Calculated properties

r2SCAN+rVV10 run on wurtzite AlN alloyed with Ca and Ti at 8.33% and 8.33% of the cation sites, respectively, (0001) film, ε_xx = ε_yy = -3%, single SQS cell (Al40Ca4Ti4N48) finished: average QTAIM atomic charge of Al = 2.50 e, average QTAIM atomic charge of Ca = 1.41 e, average QTAIM atomic charge of Ti = 2.04 e, average QTAIM atomic charge of N = -2.37 e
rev-vdW-DF2//r2SCAN+rVV10 run on H/Si(001)-(2×1), H-covered everywhere but the reaction site, reaction Ge2H6(g) → GeH3* + GeH3* (dissociative adsorption; GeH3 goes to the Si atom and GeH3 to the C atom) at the two atoms of one dimer (bare Si and bare C), surface supercell of 2.36 nm² (remark: r2SCAN+rVV10 missed its lab check on barriers) finished: ΔE‡ (from the adsorbed state) = 0.50 eV, E_TS − E(separated reactants) = 0.11 eV, overall energy barrier (largest rise from any state to a later one) = 0.50 eV